Relaxed structures from a DFT study of Zn on Ga's site at the P core of the Lomer edge dislocation in GaP (F-43m)

They can include metastable forms and reference structures, such as a clean host or a free molecule. Learned potentials proposed many of the starting structures, and made any amorphous part.

The defect in the dipole's cell (Ga279P280Zn, charge -1), relaxed in r2SCAN:
560
Lattice="19.1433 -19.3605 -1.9294 19.1434 19.3605 1.9258 0 0 15.4207" pbc="T T T"
Ga 19.172 -17.3 -0.002
P 17.37 -15.864 0
P 21.187 -15.918 -0.002
Ga 19.66 -11.77 -0.002
Ga 23.497 -11.802 -0.003
Ga 15.909 -11.672 -0.001
Ga 12.146 -11.51 -0.001
P 25.493 -10.455 -0.004
P 21.595 -10.387 -0.003
P 10.207 -10.256 -0.001
P 14.077 -10.262 -0.001
P 17.821 -10.337 -0.001
Ga 8.294 -6.415 -0.001
Ga 12.119 -6.415 -0.001
Ga 15.872 -6.31 -0.001
Ga 19.595 -6.22 -0.002
Ga 23.462 -6.202 -0.004
Ga 27.411 -6.112 0.005
Ga 31.291 -6.113 0.004
P 10.207 -5.161 -0.001
P 6.459 -5.024 -0.001
P 13.955 -5.024 -0.001
P 17.657 -4.84 -0.002
P 21.47 -4.827 -0.003
P 25.362 -4.77 -0.009
P 33.339 -4.769 -0.01
P 29.35 -4.66 -0.017
Ga 8.996 -1.189 -0.001
Ga 11.417 -1.19 -0.001
Ga 5.327 -0.789 0
Ga 15.087 -0.789 -0.002
Ga 1.472 -0.712 0
Ga 18.942 -0.712 -0.002
Ga 22.827 -0.668 -0.005
Ga 35.874 -0.668 -0.006
Ga 26.762 -0.587 -0.027
Ga 31.939 -0.586 -0.027
P 18.788 -18.647 1.925
Ga 21.399 -14.552 1.926
Ga 17.586 -14.507 1.927
P 23.407 -13.201 1.925
P 19.545 -13.138 1.926
P 15.836 -12.996 1.927
Ga 10.207 -8.966 1.927
Ga 14.068 -8.969 1.926
Ga 17.825 -8.997 1.926
Ga 21.603 -8.996 1.925
Ga 25.489 -9.025 1.927
Ga 29.351 -9.031 1.926
P 8.273 -7.705 1.927
P 12.141 -7.705 1.927
P 15.947 -7.626 1.926
P 19.691 -7.591 1.926
P 23.533 -7.612 1.924
P 27.415 -7.57 1.925
Ga 10.207 -3.881 1.927
Ga 6.577 -3.716 1.927
Ga 13.838 -3.715 1.926
Ga 17.465 -3.482 1.925
Ga 21.288 -3.451 1.924
Ga 25.231 -3.374 1.917
Ga 33.471 -3.374 1.917
Ga 29.35 -3.265 1.902
P 8.451 -2.428 1.927
P 11.963 -2.429 1.927
P 4.918 -2.128 1.927
P 15.495 -2.128 1.926
P 19.283 -2.064 1.925
P 23.144 -2.032 1.923
P 35.556 -2.032 1.922
P 27.152 -1.929 1.915
P 31.549 -1.929 1.915
Ga 7.861 1.833 1.927
Ga 12.553 1.833 1.926
Ga 3.888 2.014 1.927
Ga 16.526 2.014 1.926
Ga 20.386 2.06 1.926
Ga 24.168 2.12 1.925
Ga 34.534 2.12 1.923
Ga 27.702 2.566 1.919
Ga 31.001 2.567 1.919
P 10.207 2.986 1.927
P 5.992 3.331 1.927
P 14.422 3.331 1.926
P 18.371 3.442 1.926
P 22.188 3.496 1.927
P 25.758 3.767 1.925
P 32.944 3.768 1.925
P 29.351 4.116 1.925
Ga 8.271 7.42 1.927
Ga 12.144 7.42 1.927
Ga 16.061 7.558 1.926
Ga 19.899 7.59 1.926
Ga 23.649 7.688 1.925
Ga 27.412 7.85 1.925
P 10.207 8.884 1.926
P 14.064 8.905 1.925
P 17.963 8.973 1.926
P 21.737 9.023 1.926
P 25.481 9.098 1.926
Ga 19.962 13.14 1.926
Ga 23.685 13.05 1.925
Ga 16.096 13.158 1.925
P 18.088 14.533 1.925
P 21.9 14.52 1.926
P 33.343 -4.772 3.85
Ga 35.868 -0.672 3.85
Ga 26.785 -0.587 3.844
Ga 31.916 -0.587 3.844
Ga 19.169 -17.302 3.853
P 17.365 -15.868 3.853
P 21.184 -15.92 3.853
Ga 19.659 -11.77 3.853
Ga 23.495 -11.806 3.853
Ga 15.908 -11.672 3.854
Ga 12.146 -11.509 3.854
P 25.491 -10.46 3.853
P 21.595 -10.387 3.853
P 10.207 -10.256 3.854
P 14.077 -10.262 3.854
P 17.82 -10.337 3.854
Ga 8.294 -6.415 3.855
Ga 12.12 -6.414 3.854
Ga 15.872 -6.31 3.854
Ga 19.595 -6.221 3.853
Ga 23.455 -6.208 3.851
Ga 27.383 -6.132 3.851
Ga 31.318 -6.132 3.851
P 10.207 -5.161 3.854
P 6.459 -5.024 3.855
P 13.955 -5.024 3.854
P 17.658 -4.84 3.853
P 21.47 -4.827 3.852
P 25.358 -4.771 3.85
P 29.351 -4.661 3.857
Ga 8.996 -1.189 3.854
Ga 11.418 -1.189 3.854
Ga 5.324 -0.79 3.855
Ga 15.089 -0.79 3.854
Ga 1.468 -0.714 3.855
Ga 18.946 -0.714 3.853
Ga 22.833 -0.672 3.851
P 7.426 0.515 3.854
P 12.987 0.516 3.854
P 3.52 0.666 3.855
P 16.894 0.667 3.853
P 20.77 0.713 3.853
P 24.657 0.785 3.852
P 34.045 0.786 3.85
P 28.231 1.289 3.851
P 30.472 1.29 3.851
Ga 10.207 4.453 3.854
Ga 6.153 4.715 3.854
Ga 14.261 4.715 3.854
Ga 18.159 4.809 3.854
Ga 21.972 4.853 3.854
Ga 25.66 5.088 3.852
Ga 33.042 5.089 3.852
Ga 29.351 5.361 3.852
P 8.248 5.97 3.854
P 12.166 5.97 3.854
P 16.15 6.159 3.853
P 20.013 6.222 3.854
P 23.722 6.364 3.853
P 27.418 6.569 3.853
P 31.283 6.569 3.853
Ga 14.069 10.336 3.856
Ga 17.955 10.364 3.853
Ga 21.733 10.364 3.853
Ga 25.489 10.391 3.853
P 16.025 11.748 3.853
P 23.61 11.734 3.853
P 12.143 11.791 3.854
P 19.867 11.769 3.853
Ga 18.27 15.909 3.852
Ga 22.092 15.878 3.853
P 20.274 17.296 3.853
P 18.788 -18.647 5.781
Ga 21.398 -14.553 5.78
Ga 17.585 -14.507 5.78
P 23.406 -13.203 5.78
P 19.545 -13.138 5.78
P 15.836 -12.996 5.781
Ga 10.207 -8.965 5.782
Ga 14.068 -8.969 5.782
Ga 17.825 -8.997 5.781
Ga 21.602 -8.997 5.78
Ga 25.487 -9.027 5.78
P 8.273 -7.705 5.782
P 12.141 -7.705 5.782
P 15.947 -7.626 5.781
P 19.691 -7.591 5.781
P 23.532 -7.613 5.78
P 27.417 -7.568 5.78
Ga 10.207 -3.881 5.782
Ga 6.576 -3.715 5.782
Ga 13.838 -3.715 5.782
Ga 17.466 -3.482 5.781
Ga 21.289 -3.452 5.781
Ga 25.228 -3.377 5.78
Ga 33.473 -3.377 5.78
Ga 29.351 -3.235 5.781
P 8.451 -2.428 5.782
P 11.963 -2.429 5.782
P 4.918 -2.128 5.783
P 15.496 -2.128 5.781
P 19.285 -2.064 5.781
P 23.146 -2.033 5.781
P 35.555 -2.033 5.779
P 27.154 -1.93 5.781
P 31.548 -1.93 5.78
Ga 7.859 1.832 5.782
Ga 12.555 1.832 5.781
Ga 3.886 2.013 5.782
Ga 16.529 2.013 5.781
Ga 20.389 2.058 5.781
Ga 24.175 2.114 5.781
Ga 34.527 2.115 5.779
Ga 27.702 2.567 5.78
Ga 31.001 2.568 5.78
P 10.207 2.984 5.781
P 5.99 3.33 5.782
P 14.424 3.33 5.781
P 18.373 3.441 5.781
P 22.193 3.492 5.781
P 25.759 3.767 5.78
P 32.943 3.768 5.78
P 29.351 4.116 5.78
Ga 8.269 7.415 5.782
Ga 12.145 7.415 5.782
Ga 16.063 7.555 5.782
Ga 19.899 7.59 5.781
Ga 23.649 7.688 5.781
Ga 27.412 7.851 5.781
P 10.207 8.879 5.782
P 14.066 8.9 5.782
P 17.963 8.972 5.781
P 21.737 9.023 5.781
P 25.481 9.098 5.781
Ga 19.962 13.14 5.781
Ga 23.685 13.051 5.78
Ga 16.103 13.152 5.78
P 18.087 14.533 5.78
P 21.899 14.52 5.781
Ga 19.172 -17.3 7.709
P 17.369 -15.865 7.707
P 21.187 -15.919 7.708
Ga 19.659 -11.771 7.708
Ga 23.495 -11.806 7.707
Ga 15.909 -11.672 7.709
Ga 12.146 -11.51 7.71
P 25.491 -10.46 7.707
P 21.595 -10.388 7.708
P 10.207 -10.257 7.709
P 14.077 -10.262 7.709
P 17.82 -10.338 7.709
Ga 8.294 -6.415 7.71
Ga 12.119 -6.414 7.709
Ga 15.872 -6.31 7.709
Ga 19.595 -6.221 7.709
Ga 23.455 -6.208 7.709
Ga 27.383 -6.132 7.709
Ga 31.318 -6.132 7.709
P 10.207 -5.161 7.71
P 6.459 -5.024 7.71
P 13.955 -5.024 7.709
P 17.658 -4.84 7.709
P 21.47 -4.827 7.709
P 25.358 -4.772 7.71
P 33.343 -4.772 7.71
P 29.351 -4.661 7.704
Ga 8.996 -1.189 7.709
Ga 11.418 -1.189 7.71
Ga 5.324 -0.79 7.71
Ga 15.089 -0.79 7.709
Ga 1.468 -0.714 7.711
Ga 18.946 -0.714 7.709
Ga 22.834 -0.672 7.71
Ga 35.868 -0.672 7.709
Ga 26.785 -0.587 7.717
Ga 31.916 -0.587 7.717
P 7.426 0.515 7.71
P 12.988 0.515 7.709
P 3.52 0.667 7.71
P 16.894 0.667 7.709
P 20.77 0.714 7.709
P 24.657 0.785 7.71
P 34.045 0.786 7.709
P 28.231 1.289 7.709
P 30.472 1.29 7.709
Ga 10.207 4.451 7.709
Ga 6.152 4.714 7.71
Ga 14.262 4.714 7.709
Ga 18.16 4.807 7.708
Ga 21.973 4.853 7.708
Ga 25.66 5.088 7.709
Ga 33.041 5.089 7.708
Ga 29.351 5.361 7.709
P 8.247 5.968 7.709
P 12.167 5.967 7.709
P 16.152 6.157 7.709
P 20.013 6.222 7.708
P 23.722 6.364 7.708
P 27.418 6.569 7.708
P 31.283 6.569 7.707
Ga 10.207 10.324 7.709
Ga 14.071 10.333 7.709
Ga 17.956 10.363 7.709
Ga 21.733 10.364 7.708
Ga 25.489 10.391 7.708
P 16.025 11.747 7.709
P 23.61 11.735 7.708
P 12.141 11.792 7.709
P 19.867 11.77 7.709
Ga 18.269 15.908 7.709
Ga 22.091 15.878 7.709
P 20.272 17.296 7.708
P 18.793 -18.645 9.636
Ga 21.4 -14.551 9.636
Ga 17.587 -14.506 9.636
P 23.408 -13.201 9.636
P 19.546 -13.138 9.636
P 15.836 -12.996 9.637
Ga 10.207 -8.966 9.637
Ga 14.068 -8.969 9.637
Ga 17.825 -8.997 9.636
Ga 21.603 -8.996 9.636
Ga 25.489 -9.025 9.633
Ga 29.351 -9.032 9.633
P 8.273 -7.706 9.637
P 12.141 -7.705 9.637
P 15.947 -7.626 9.637
P 19.691 -7.591 9.636
P 23.533 -7.612 9.637
P 27.414 -7.57 9.635
Ga 10.207 -3.881 9.637
Ga 6.576 -3.716 9.637
Ga 13.838 -3.715 9.637
Ga 17.465 -3.482 9.637
Ga 21.288 -3.451 9.638
Ga 25.231 -3.374 9.643
Ga 33.471 -3.375 9.643
P 8.451 -2.428 9.637
P 11.963 -2.429 9.637
P 4.918 -2.128 9.638
P 15.495 -2.128 9.637
P 19.284 -2.064 9.637
P 23.144 -2.032 9.638
P 35.556 -2.032 9.637
P 27.153 -1.93 9.646
P 31.549 -1.93 9.646
Ga 7.861 1.833 9.637
Ga 12.554 1.833 9.637
Ga 3.888 2.014 9.638
Ga 16.527 2.014 9.636
Ga 20.386 2.06 9.636
Ga 24.169 2.119 9.637
Ga 34.533 2.12 9.636
Ga 27.702 2.566 9.642
Ga 31.001 2.566 9.642
P 10.207 2.985 9.637
P 5.991 3.331 9.637
P 14.423 3.33 9.637
P 18.371 3.442 9.636
P 22.189 3.495 9.635
P 25.759 3.767 9.636
P 32.943 3.768 9.635
P 29.351 4.115 9.636
Ga 8.269 7.415 9.636
Ga 12.145 7.415 9.636
Ga 16.063 7.554 9.636
Ga 19.899 7.589 9.636
Ga 23.649 7.688 9.636
Ga 27.412 7.85 9.636
P 10.207 8.879 9.637
P 14.067 8.9 9.636
P 17.963 8.972 9.637
P 21.737 9.023 9.636
P 25.481 9.098 9.636
Ga 19.962 13.139 9.637
Ga 23.685 13.05 9.636
Ga 16.103 13.152 9.638
P 18.087 14.533 9.637
P 21.899 14.52 9.636
Ga 29.35 -3.266 9.659
Ga 19.173 -17.3 11.564
P 17.371 -15.864 11.564
P 21.188 -15.918 11.564
Ga 19.66 -11.77 11.564
Ga 23.497 -11.802 11.564
Ga 15.909 -11.672 11.564
Ga 12.146 -11.51 11.564
P 25.493 -10.455 11.564
P 21.595 -10.387 11.563
P 10.207 -10.257 11.565
P 14.077 -10.263 11.564
P 17.821 -10.337 11.564
Ga 8.295 -6.415 11.565
Ga 12.119 -6.415 11.564
Ga 15.872 -6.31 11.564
Ga 19.596 -6.22 11.564
Ga 23.462 -6.202 11.564
Ga 27.411 -6.112 11.554
Ga 31.291 -6.113 11.553
P 10.207 -5.161 11.565
P 6.459 -5.025 11.565
P 13.955 -5.025 11.564
P 17.657 -4.84 11.564
P 21.47 -4.827 11.564
P 25.362 -4.77 11.569
P 33.339 -4.77 11.569
P 29.351 -4.66 11.578
Ga 8.997 -1.189 11.564
Ga 11.418 -1.19 11.565
Ga 5.326 -0.789 11.565
Ga 15.087 -0.789 11.564
Ga 1.472 -0.713 11.566
Ga 18.942 -0.713 11.564
Ga 22.827 -0.669 11.566
Ga 35.874 -0.668 11.565
Ga 26.764 -0.588 11.589
Ga 31.937 -0.588 11.588
P 7.428 0.516 11.565
P 12.986 0.516 11.565
P 3.523 0.668 11.566
P 16.891 0.668 11.564
P 20.764 0.715 11.564
P 24.646 0.793 11.561
P 34.056 0.794 11.56
P 28.229 1.282 11.564
P 30.473 1.283 11.564
Ga 10.207 4.453 11.564
Ga 6.154 4.716 11.565
Ga 14.261 4.716 11.564
Ga 18.158 4.809 11.564
Ga 21.971 4.854 11.564
Ga 25.659 5.087 11.564
Ga 33.042 5.088 11.563
Ga 29.351 5.361 11.564
P 8.248 5.97 11.565
P 12.166 5.97 11.565
P 16.15 6.159 11.565
P 20.012 6.223 11.564
P 23.722 6.363 11.563
P 27.418 6.568 11.563
P 31.283 6.569 11.563
Ga 14.069 10.335 11.562
Ga 17.955 10.364 11.565
Ga 21.733 10.363 11.563
Ga 25.489 10.391 11.563
P 16.025 11.748 11.566
P 23.611 11.734 11.563
P 12.144 11.79 11.564
P 19.867 11.769 11.564
Ga 18.269 15.909 11.566
Ga 22.092 15.878 11.564
P 20.274 17.296 11.564
P 18.794 -18.645 13.492
Ga 21.4 -14.551 13.491
Ga 17.587 -14.506 13.492
P 23.408 -13.2 13.491
P 19.546 -13.137 13.491
P 15.836 -12.996 13.492
Ga 10.207 -8.966 13.492
Ga 14.069 -8.969 13.492
Ga 17.826 -8.997 13.492
Ga 21.604 -8.994 13.491
Ga 25.496 -9.016 13.491
Ga 29.351 -9.023 13.49
P 8.273 -7.706 13.492
P 12.141 -7.705 13.492
P 15.947 -7.626 13.492
P 19.691 -7.591 13.491
P 23.534 -7.611 13.491
P 27.42 -7.556 13.49
Ga 10.207 -3.881 13.492
Ga 6.577 -3.716 13.492
Ga 13.836 -3.716 13.492
Ga 17.462 -3.482 13.491
Ga 21.28 -3.449 13.491
Ga 25.231 -3.348 13.49
Ga 33.47 -3.348 13.49
Zn 29.346 -3.215 13.491
P 8.451 -2.428 13.492
P 11.962 -2.429 13.492
P 4.921 -2.128 13.493
P 15.493 -2.127 13.492
P 19.277 -2.063 13.491
P 23.131 -2.032 13.491
P 35.57 -2.032 13.49
P 27.137 -1.924 13.492
P 31.563 -1.924 13.491
Ga 7.861 1.834 13.492
Ga 12.553 1.834 13.492
Ga 3.889 2.015 13.493
Ga 16.526 2.015 13.492
Ga 20.385 2.061 13.491
Ga 24.167 2.119 13.491
Ga 34.535 2.12 13.489
Ga 27.703 2.565 13.491
Ga 31 2.565 13.491
P 10.207 2.986 13.492
P 5.992 3.332 13.493
P 14.422 3.331 13.492
P 18.37 3.442 13.492
P 22.187 3.496 13.492
P 25.759 3.766 13.491
P 32.943 3.767 13.49
P 29.351 4.116 13.491
Ga 8.271 7.42 13.492
Ga 12.144 7.42 13.492
Ga 16.06 7.558 13.492
Ga 19.898 7.59 13.492
Ga 23.649 7.688 13.491
Ga 27.412 7.85 13.491
P 10.207 8.884 13.493
P 14.064 8.905 13.493
P 17.962 8.973 13.492
P 21.737 9.023 13.491
P 25.481 9.098 13.491
Ga 19.962 13.14 13.492
Ga 23.685 13.05 13.491
Ga 16.096 13.158 13.493
P 18.088 14.533 13.493
P 21.9 14.52 13.492
P 7.428 0.516 15.42
P 12.986 0.516 15.419
P 3.523 0.668 15.421
P 16.891 0.668 15.419
P 20.764 0.716 15.419
P 24.645 0.794 15.422
P 34.057 0.795 15.42
P 28.229 1.282 15.417
P 30.473 1.283 15.417
Ga 10.207 4.454 15.42
Ga 6.154 4.717 15.42
Ga 14.26 4.716 15.42
Ga 18.158 4.81 15.419
Ga 21.971 4.854 15.419
Ga 25.659 5.087 15.418
Ga 33.042 5.088 15.417
Ga 29.351 5.361 15.418
P 8.248 5.971 15.42
P 12.166 5.971 15.42
P 16.149 6.16 15.419
P 20.012 6.223 15.419
P 23.722 6.364 15.419
P 27.418 6.568 15.418
P 31.283 6.569 15.418
Ga 14.062 10.345 15.419
Ga 17.953 10.365 15.419
Ga 21.732 10.364 15.419
Ga 25.489 10.391 15.418
P 16.024 11.749 15.42
P 23.61 11.734 15.418
P 12.137 11.804 15.419
P 19.866 11.769 15.419
Ga 18.277 15.911 15.419
Ga 22.096 15.878 15.419
P 20.28 17.297 15.419
